When Ga2Te2Se (Cm) is calculated with revM06 (remark: doubtful: it includes the strain energy of another functional's geometry), the mixing enthalpy with respect to C2/m Ga2Se3 and C2/m Ga2Te3 is 24.73 meV per atom.